Computed values

compound & space group & system & expt. & method & result \\
\hline
CoPSe (cobalt phosphoselenide) & Pbca & - & - & r²SCAN+rVV10 & B_0 143 GPa \\
H10B2N2 (hydrazine bisborane) & Pc & - & - & r2SCAN & elastic shear modulus 6 GPa; modulus of elasticity in tension 15 GPa \\
rutile titanium dioxide & P4_2/mnm & - & band gap 3.0 eV (rutile) & DD-RSH-CAM & computed bandgap energy 4.06 eV \\
Ti3Y5N8 & R-3m & (01-12) face & - & r2SCAN & surface energy per unit area 1.06 J m-2 \\
ilmenite-type manganese metagermanate & - & - & - & r2SCAN & formation energy -1.89 eV/atom \\
Cr2F5 & C2/c & - & - & r²SCAN+U & elastic shear modulus 33 GPa; modulus of elasticity in tension 81 GPa \\
Ga3CuTb3 & C2/m & - & - & phonons alone in r²SCAN, at 300 K & r2SCAN electron mean free path at 300 K 4.4 nm \\
InCu4Mg & F-43m & - & - & r2SCAN & phonon-limited resistivity at 300 K along the most conductive direction (r2SCAN) 8.88 micro-ohm cm; ρ_max/ρ_min over crystal directions in r2SCAN 1.00; phonon-limited resistivity at 77 K from the Ziman formula (r2SCAN) 1.56 micro-ohm cm; temperature coefficient of resistivity (TCR) due to electron-phonon scattering at 300 K, calculated with r2SCAN 0.355 % per K; Drude relaxation time at 300 K (r2SCAN) 11.6 fs; plasma energy ħω_p (r2SCAN) 6.89 eV \\
SrFeSbO6 & P312 & - & - & r2SCAN & net magnetic moment μ 0.00 μB per atom \\
Ga2Se2S & Imm2 & - & - & rev-vdW-DF2 & formation energy -0.60 eV/atom \\
AlCdAgTe3 & Cm & - & - & HSEsol, of the electrons alone, at long wavelengths & refractive index anisotropy (Δn) 0.031; index of refraction 2.715 \\
Ga2CuAsS2 & I-4m2 & - & - & phonons at Γ and the response to a field (r²SCAN) & AMSET input static dielectric constant ε_0 12.1; effective polar-optical-phonon (POP) energy 37 meV \\
hR24-WB3 & R-3m & - & - & r2SCAN & V/N 9.1 Å³/atom \\
ZnSb2O4 (zinc antimonite) & P4_2/mbc & - & - & HSEsol, of the electrons alone, at long wavelengths & index of refraction 2.091; refractive index anisotropy (Δn) 0.065 \\
La3SCl3 & I4_132 & - & - & r2SCAN & energy width of the hyperbolic regime 0.00 eV; C*_ab 19; L* 67; a* 14; CIE b* 12.2; minimum plasma energy over polarizations 1.24 eV \\
Pr4N3 & R-3m & - & - & PBEsol & formation energy -1.19 eV/atom \\
CoTbSi3 & I4mm & - & - & r2SCAN & crystallographic density D_x 6.48 g/cm^3; formation energy with respect to competing phases -7 meV atom⁻¹; N(E_F) 0.29 per eV per atom \\
NiAg2Sr2O2Se2 & I4/mmm & - & - & HSE06 & computed direct band gap 1.71 eV \\
Y3Gd5O12 & C2 & - & - & r²SCAN, with HSE06's ε∞ & static relative permittivity 13.6 \\
Hf2N (dihafnium nitride) & P4_2/mnm & - & - & r2SCAN & formation energy -1.37 eV/atom \\
L10 PtNi & - & (100) face & - & r²SCAN+rVV10 & surface energy per unit area 2.66 J m-2 \\
LaN2 & C2/c & (10-1) surface & - & r2SCAN & surface energy per unit area 0.80 J m-2 \\
Ti3Cu4Ga4 & Immm & - & - & r2SCAN & crystallographic density D_x 7.06 g/cm^3; formation energy with respect to competing phases 65 meV atom⁻¹; E_coh 4.01 eV/atom; N(E_F) 0.35 per eV per atom \\
Mo3InMn2Se8 & R-3m & - & - & r2SCAN & computed bandgap energy 0.67 eV \\
AlAgSiTe4 & I-4 & - & - & r²SCAN with the gap of HSE06, with independent particles & maximum refractive index over all polarization directions at a wavelength of 532 nm 3.49 \\
CsSmCdTe3 & Cmcm & (130) surface & - & r2SCAN & surface energy per unit area 0.27 J m-2 \\
K2As2P & Fmmm & - & - & DD-RSH-CAM with spin-orbit coupling & computed lowest direct band-to-band transition energy minus band gap in DD-RSH-CAM 0.00 eV \\
NiHfF6 & R-3 & - & - & HSE06 & computed bandgap energy 6.61 eV \\
ScNi2Si2 & I4/mmm & - & - & r2SCAN & crystallographic density D_x 5.29 g/cm^3; formation energy with respect to competing phases -36 meV atom⁻¹; E_coh 5.34 eV/atom; N(E_F) 0.68 per eV per atom \\
Bi2Ge2S5 & P-3m1 & - & - & HSE06 & computed direct band gap 1.00 eV \\
Ga4CdAs4S & I-4 & temperature: 300 & - & r²SCAN+rVV10 & lattice thermal conductivity along the most conductive direction at 300 K (BTE, r2SCAN) 7.10 W m-1 K-1; average lattice thermal conductivity κ_L at 300 K without isotope scattering (Boltzmann transport equation, r2SCAN) 7.05 W m-1 K-1; r2SCAN BTE 4ph share of heat-carrying phonon scattering at T = 300 K 8.5 %; phonon mean free path at 50% cumulative lattice thermal conductivity at 300 K (BTE, r2SCAN) 164.8 nm; κ_ph,a (300 K, r2SCAN BTE) 7.10 W m-1 K-1; lattice contribution to the thermal conductivity along b at 300 K (Boltzmann transport, r2SCAN meta-GGA) 7.10 W m-1 K-1 \\
Sr5Ge2Bi & I4/mcm & wavelength: 633, thickness: 10 & - & PBEsol & CIE b* 5; C*_ab 5; fraction of incident solar radiation absorbed by a flat surface 57 %; visible light transmission (VLT) at 10 nm film thickness 25 %; energy width of the hyperbolic regime 0.00 eV; reflectance difference between polarizations at 633 nm 1 points \\